Calculated properties

With HISS, we obtain for the (11-20) surface of CaYCu<sub>2</sub>Ge<sub>2</sub> [P-3m1] (8.4 Å film) a computed band gap of 0.00 eV.

Calculations on a neutral missing K atom (site 2 of 2) in Ta<sub>2</sub>ZrK<sub>3</sub>O<sub>9</sub> [P-3m1] (45-atom supercell, elemental reference states) with SOGGA11 (remark: doubtful: it includes the strain energy of another functional's geometry) yield an E<sub>form</sub> of 2.96 eV.

With PBEsol, we obtain for a neutral Zr vacancy (site 1 of 3) in Hf3Zr3C2N4 [P3m1] (36-atom cell, from the pure elements) an E<sub>form</sub> of 5.84 eV.

Calculations on an As-for-S substitution (site 1 of 2) in Zn<sub>4</sub>S<sub>2</sub>SeTe [Pm] (-2.4% biaxial strain in the (001) plane ({10-10} of the parent hexagonal lattice), 1 in 8 substituted) with PBEsol yield a computed widest band gap in the vicinity of the Fermi level of 0.884 eV and a computed energy gap between occupied and unoccupied states of 0.000 eV.

Calculations on Ti8Ta [I4/mmm] with MACE-MPA-0 (machine-learned potential) (remark: doubtful: it relaxed to a cell whose proportions differ from the given one's by over 8%) yield a formation energy from the elements of 0.07 eV/atom.

With PBEsol, we obtain for InAu7Ge2 [I4/mmm] a C33 of 135.3 GPa, a C44 of 21.73 GPa, a Poisson's ratio (Voigt–Reuss–Hill average) of 0.453, a longitudinal sound speed in the polycrystalline material of 3.021 km s⁻¹, an aggregate shear-wave velocity V<sub>S</sub> of 0.883 km s⁻¹ and an elastic Debye temperature θ<sub>D</sub> of 113.2 K.

Calculations on W<sub>2</sub>Cr<sub>3</sub> [C2/m] with MACE-MPA-0 (machine-learned potential) yield a formation energy from the elements of 0.10 eV/atom.

With r2SCAN, we obtain for the (10-10) surface of Ca2Ag6Zn [P-3m1] (10.1 Å film) a surface formation energy of 0.83 J m⁻².

Calculations on a (100)-oriented surface of FeLaCN [P4/nmm] (slab thickness = 7.2 Å) with PBEsol yield a work function of 3.01 eV.

Calculations on Ga<sub>2</sub>Au<sub>2</sub>Y [P4/nmm] with optB86b-vdW (remark: doubtful: it includes the strain energy of another functional's geometry) yield a formation energy from the elements of -0.62 eV/atom.

With r2SCAN, we obtain for the (100) surface of PrSF [P4/nmm] (3.9 Å film) a magnetic moment of 0.67 μB per atom.

Calculations on a (110)-oriented surface of AlMn [Pm-3m] (slab thickness = 14.4 Å) with PBEsol yield a surface formation energy of 2.01 J m⁻².